Simulation summary

Compound; Symmetry; Method; Remark; Average electron effective mass [mₑ]
OsPSb; Pmn21; r2SCAN; -; 0.63
RbSr2TaO5; Immm; BLYP; doubtful; 1.16
RbKAgP; P21/m; r²SCAN+rVV10; -; 0.38
Rb4MgP2; R-3m; r2SCAN; -; 0.25
SrPbCd2O2S2; P3m1; rev-vdW-DF2; -; 0.28
Mg4SnS3Se2; Imm2; PBEsol; -; 0.34
NaLiCdI4; P2/m; OFR2; -; 0.47
CsK2Cu3As2; R-3m; PBEsol+D3; -; 0.27
SrSc2O4; C2/m; rVV10; doubtful; 1.91
KLaSn2O6; C2/m; LDA; -; 0.45
ordered Ga0.2Al0.8P0.8As0.2; R3m; LDA; -; 0.32
Mg4SnZnO6; C2/m; r²SCAN+D3(BJ)-ATM; -; 0.76
HfTi2Pt4As4; I-42m; PBEsol; -; 0.33
ScInS2; R-3m; WC; -; 0.89
Tl2PdHgF6; C2/m; r2SCAN; -; 1.56
K3NbO4; Imm2; LDA; -; 0.59
Ga2BP3; Cmc21; r2SCAN; -; 0.30
LiSrP; R-3m; r2SCAN; doubtful; 0.27
ordered KAuSe1.5S0.5; Amm2; r2SCAN; -; 0.66
InGaAlAs3; Imm2; LDA; -; 0.04
InGaS2; R3m; r²SCAN+D3(BJ); -; 0.20
ordered Ga0.8Al0.2P; I-4; mBJ; doubtful; 0.37
Ba3SrLi3AgAs4; Cm; r2SCAN; doubtful; 0.44
LuAlTa2O8; Cmmm; PBEsol; -; 1.16
Na2SnTeO6; R-3; TASK; -; 0.48
Zn3Se2Te; Imm2; GLLB-SC; -; 0.10
Ra2LaRuO6; Fm-3m; r2SCAN; not the ground state; 0.76
La4Sc2O9; P3m1; PBEsol; doubtful; 1.53
ScGaY2N4; Cmmm; r2SCAN; -; 0.30
Mg2Zn4S2Te3Se; C2; MGGAC; -; 0.23
AuGa5Te8; P-42m; r2SCAN; -; 0.12
ordered Si0.5Ge0.5Se2O6; P-1; r²SCAN+D3(BJ); doubtful; 1.32